Simulation summary

According to DFT-PBEsol, MnCr2Se4 in P-1 (-1% biaxial strain in the (001) plane) has a longest distance from Mn to its first shell of neighbours of 2.599 Å and a strain normal to the (001) plane of 0.903 %.
At the DFT-PBEsol level, Ge4MnTi7 in C2/m (biaxially strained by -0.8% in the (001) plane) shows a longest distance from Mn to its first shell of neighbours of 2.553 Å and a strain normal to the (001) plane of 0.384 %.
At the DFT-r2SCAN level, Cr2MnMo3V6 in Cmmm (+1.2% axial strain in the [010] direction) shows a longest distance from Mn to its first shell of neighbours of 2.551 Å and a mean transverse strain of -0.473 %.
According to DFT-r2SCAN, Fe2Mn in Cmcm has a longest distance from Mn to its first shell of neighbours of 2.458 Å.
At the DFT-r2SCAN level, AlMn3V2 in Cmmm (remark: doubtful) shows a longest distance from Mn to its first shell of neighbours of 3.035 Å.
According to DFT-r2SCAN, Cr2Mn in Cmcm (-1.6% biaxial strain in the (010) plane) has a longest distance from Mn to its first shell of neighbours of 2.797 Å and a strain normal to the (010) plane of 1.378 %.
According to DFT-r2SCAN, MnPt5 in Cmmm has a longest distance from Mn to its first shell of neighbours of 2.785 Å.
According to DFT-PBEsol, Fe3Mn2 in Fmmm (P = 6 GPa) has a longest distance from Mn to its first shell of neighbours of 2.405 Å and a change in volume of -2.351 %.
According to DFT-HSE06, BaMnOS in P21/m (biaxially strained by -1% in the (010) plane) has a longest distance from Mn to its first shell of neighbours of 1.988 Å and a strain normal to the (010) plane of 0.360 %.